tetragonal FeGe2Nb (P4/nmm, no. 129) by r2SCAN meta-GGA → C13 98.33 GPa, C33 235.8 GPa, C44 94.48 GPa, max. atomic spin moment m_s 2.873 μB, Poisson's ratio (Voigt–Reuss–Hill average) 0.266, longitudinal wave velocity of the polycrystalline aggregate 5.820 km s⁻¹
MnFeAl2 (Cmcm), (110) surface, 8.1 Å film by r2SCAN meta-GGA → net magnetization 1.23 μ_B/atom
(101) tetragonal P2SrZn2 surface (I4/mmm, no. 139), 11.2 Å film by PBEsol+U (remark: doubtful: it includes the strain energy of another functional's geometry) → specific surface energy 0.72 J/m2
hexagonal Co3GeU2 (P63/mmc, no. 194) by PBEsol+SOC (remark: doubtful) → net magnetization 0.01 μ_B/atom
(10-10) hexagonal AgIn3Pt2Y3 surface (P-62m, no. 189), 20.0 Å film by MACE-MPA-0 (machine-learned potential) → specific surface energy 1.13 J/m2
In6Al2PtO8 (Fm-3m) by HISS+SOC → conduction-band effective mass 0.25 m0
(11-20) trigonal AuInNi2Sb surface (P3m1, no. 156), 4.2 Å film by HSE06 hybrid DFT (remark: doubtful) → DOS near E_F (about ±0.2 eV) 0.513 states/eV per atom
La5Ir2Sb (Fmmm) by DFT (PBEsol) → lattice parameter a 11.38 angstrom, cell length b 11.39 angstrom, lattice parameter c 13.66 angstrom
Cu2In2SiS6 (Cc), neutral In-on-Si antisite, 44-atom cell by HSE06 hybrid DFT → calculated max. energy gap near E_F 1.613 eV, calculated E_LUMO − E_HOMO 0.000 eV
(001) monoclinic AuCsSe3 surface (C2/c, no. 15), 10.6 Å film by HISS → E_vac − E_VBM 5.80 eV
triclinic BiSb5Se6Te3 (P1, no. 1), neutral Se-site vacancy (site 6 of 6), 30-atom cell, from the pure elements by DFT-LDA (remark: doubtful: it includes the strain energy of another functional's geometry) → formation energy 1.58 eV
rhombohedral Mn3S8Y3 (R-3m, no. 166), Fe substituting for Mn (4-fold site), 1 in 6 by DFT (PBEsol) (remark: not the ground state) → lattice parameter a 7.613 angstrom, lattice parameter c 18.24 angstrom, average bond length at the dopant site (4 nearest neighbors) 2.314 angstrom, relative change in volume per atom -0.695 %